Simulation summary

magnesium boron nitride (Mg3BN3) (#123); rSCAN (remark: doubtful); hole mass (harmonic mean over directions): 1.042 m_e
Si3GeS8 (#121); r2SCAN+rVV10; hole mass (harmonic mean over directions): 0.909 m_e
C2H6O2S (#63); LAK; hole mass (harmonic mean over directions): 2.066 m_e
scheelite strontium tungstate; mBJ (remark: doubtful); hole mass (harmonic mean over directions): 3.106 m_e
RhAuO2 (#166), applied [1-100]–[0001] shear of +3.6%; r2SCAN (remark: doubtful); hole mass (harmonic mean over directions): 2.102 m_e
Ga8P7Sb (I-42m); r2SCAN; hole mass (harmonic mean over directions): 0.224 m_e
HfZrTiO6 (I4mm); r2SCAN+rVV10 (remark: doubtful); hole mass (harmonic mean over directions): 0.647 m_e
CdSn3O4 (P4mm); rev-vdW-DF2; hole mass (harmonic mean over directions): 0.906 m_e
InKS2 (#5); PBEsol; hole mass (harmonic mean over directions): 0.789 m_e
NbLaCa2O6 (#14), uniaxial strain ε = -1% along [001]; PBEsol; hole mass (harmonic mean over directions): 3.112 m_e; energy relative to the unstrained cell: 0.608 meV/atom; uniaxial stress, positive in tension: -1.292 GPa
LaBaNaBr6 (#143), +1% (0001) biaxial strain, out-of-plane dimension fixed; r2SCAN+D4 (remark: doubtful); hole mass (harmonic mean over directions): 1.969 m_e
indium(III) sulfide (In2S3) (#167), uniaxial strain ε = +1.5% along [0001]; PBEsol; hole mass (harmonic mean over directions): 0.654 m_e; energy relative to the unstrained cell: 1.219 meV/atom; uniaxial stress, positive in tension: 1.246 GPa
Mg2PbSnSe2Te2 (#156), -3% (0001) biaxial strain; LDA; hole mass (harmonic mean over directions): 0.483 m_e
tetragonal CHN (#107); r2SCAN+D3(BJ) (remark: doubtful); hole mass (harmonic mean over directions): 2.611 m_e
BaSF (#12); GLLB-SC (remark: doubtful); hole mass (harmonic mean over directions): 2.991 m_e
Ca4NiSe5 (R-3m); r2SCAN; hole mass (harmonic mean over directions): 0.546 m_e; largest spin moment on one atom: 1.422 μB